r²SCAN+rVV10 predicts that MoTa2N5 (space group Cmcm) has a bulk modulus B_0 of 254 GPa.
r²SCAN gives Zn3AsTe2 (space group Cmc21) a bulk modulus B_0 of 53 GPa.
r²SCAN gives Ti8PdAs4Te8 (space group R3m) a bulk modulus B_0 of 33 GPa.
r²SCAN predicts that Fe2AgF7 (space group P-1) has a bulk modulus B_0 of 62 GPa.
r²SCAN+rVV10 gives Zn9Se8Cl2 (space group P-4m2) a bulk modulus B_0 of 46 GPa.
r²SCAN+rVV10 gives Ba8K4SbAs3O4 (space group P1) a bulk modulus B_0 of 37 GPa.
r²SCAN gives Ti7CoO16 (space group P21/m) a bulk modulus B_0 of 193 GPa.
PBEsol predicts that GaKSi2Te6 (space group I4/mcm) has a bulk modulus B_0 of 12 GPa.
r²SCAN predicts that GaLaTe2 (space group P21/m) has a bulk modulus B_0 of 47 GPa.
r²SCAN gives AcRhSi3 (space group Cmmm) a bulk modulus B_0 of 107 GPa.
r²SCAN gives Al3Ga8Ca12Si12AsN36 (space group P1) a bulk modulus B_0 of 172 GPa.
r²SCAN gives Fe4Mn6Ge5Si (space group Cm) a bulk modulus B_0 of 99 GPa.
r²SCAN+rVV10 predicts that SnCaSe2 (space group R-3m) has a bulk modulus B_0 of 54 GPa.
r²SCAN predicts that Pd2MgNd2 (space group P4/mbm) has a bulk modulus B_0 of 73 GPa.
r²SCAN gives Li7Ta11N16 (space group P2/c) a bulk modulus B_0 of 221 GPa.
r²SCAN+U predicts that CuNiAsO4 (space group P-1) has a bulk modulus B_0 of 63 GPa.